Task: estimate the DFT-HSE06 result for niobium-site hafnium in Nb$_2$Zn$_3$Ga [R$\bar{3}$m, rhombohedral] (1-in-8 replacement).
Answer: electronic DOS in a window of about ±0.4 eV centered on the Fermi energy 0.350 states/eV per atom

Q: What does DFT-r2SCAN give for In substituting for Cu in SrCuO2 [Cmcm] (1 in 8)?
A: The electronic DOS in a window of about ±0.4 eV centered on the Fermi energy is 0.222 states/eV per atom.

Task: estimate the DFT-r2SCAN result for a neutral vacancy on the iron sublattice (next to 9 Fe, 1 Mn and 2 Ni) in MnFe$_4$Ni [P$\bar{1}$, triclinic] (calculated in a cell of 36 atoms).
Answer: electronic DOS in a window of about ±0.4 eV centered on the Fermi energy 1.015 states/eV per atom, spin polarisation in the vicinity of the Fermi level 2.77 %, total spin moment m$_s$ of the cell 28.99 μ_B and maximum spin magnetic moment on a single atom 3.191 μ_B

Task: estimate the MS1 result for cobalt monotelluride [P4/nmm, tetragonal].
Answer: electronic DOS in a window of about ±0.4 eV centered on the Fermi energy 0.756 states/eV per atom

Task: estimate the DFT-PBEsol result for Mg$_3$Au$_2$In$_4$ [C2/m, monoclinic].
Answer: electronic DOS in a window of about ±0.4 eV centered on the Fermi energy 0.329 states/eV per atom

Q: What does GAM give for Ca$_3$Au$_2$Zn$_2$Sb$_4$ [P$\bar{3}$m1, trigonal]?
A: The electronic DOS in a window of about ±0.4 eV centered on the Fermi energy is 0.167 states/eV per atom.

Task: estimate the HSE12s result for Mg$_3$Rh$_3$In [R$\bar{3}$m, rhombohedral].
Answer: electronic DOS in a window of about ±0.4 eV centered on the Fermi energy 0.221 states/eV per atom, polycrystalline shear modulus in the Voigt-Reuss-Hill approximation 65.39 GPa, E$_{Hill}$ 165.0 GPa, elastic tensor component C$_{11}$ 212.9 GPa, elastic tensor component C$_{12}$ 79.47 GPa and elastic tensor component C$_{13}$ 70.26 GPa

Q: What does DFT (LDA) give for a neutral zinc-on-lanthanum antisite in La$_2$RuZn$_3$ [R$\bar{3}$m, rhombohedral] (calculated in a cell of 24 atoms)?
A: The electronic DOS in a window of about ±0.4 eV centered on the Fermi energy is 0.684 states/eV per atom.

Task: estimate the DFT-PBEsol result for SrLaIr2Ga2 [P-3m1].
Answer: electronic DOS in a window of about ±0.4 eV centered on the Fermi energy 0.566 states/eV per atom

Q: What does vdW-DF-cx give for molybdenum-site titanium (site 2 of 3) in NbVMo$_6$ [P4/mmm, tetragonal] (1-in-24 replacement)?
A: The electronic DOS in a window of about ±0.4 eV centered on the Fermi energy is 0.603 states/eV per atom.

Q: What does DFT-HSE06 give for germanium-site silicon in CaYAuGe [F$\bar{4}$3m, cubic] (1-in-8 replacement)?
A: The electronic DOS in a window of about ±0.4 eV centered on the Fermi energy is 0.270 states/eV per atom.

Task: estimate the r2SCAN+D3(BJ)-ATM result for a neutral vacancy on the vanadium sublattice in V$_6$PtGa [Pm$\bar{3}$, cubic] (calculated in a cell of 32 atoms).
Answer: electronic DOS in a window of about ±0.4 eV centered on the Fermi energy 1.069 states/eV per atom

Task: estimate the DFT-PBEsol result for Zn substituting for Mo in WC-type MoN [P-6m2] (5.56% Zn).
Answer: electronic DOS in a window of about ±0.4 eV centered on the Fermi energy 0.497 states/eV per atom

Q: What does DFT-r2SCAN give for cobalt-site nickel (site 4 of 4) in Mo$_2$Ru$_3$Co$_2$ [P3m1, trigonal] (8.33% Ni substitution)?
A: The electronic DOS in a window of about ±0.4 eV centered on the Fermi energy is 0.936 states/eV per atom, the spin polarisation in the vicinity of the Fermi level is -19.34 %, the total spin moment m$_s$ of the cell is 19.44 μ_B and the maximum spin magnetic moment on a single atom is 2.000 μ_B.

Task: estimate the r2SCAN+SOC result for Ta$_3$Nb$_4$C$_7$ [R$\bar{3}$m, rhombohedral].
Answer: electronic DOS in a window of about ±0.4 eV centered on the Fermi energy 0.327 states/eV per atom

Q: What does SCAN+rVV10 give for B substituting for C in V4AlC2P [P-6m2] (1 in 8)?
A: The electronic DOS in a window of about ±0.4 eV centered on the Fermi energy is 0.452 states/eV per atom.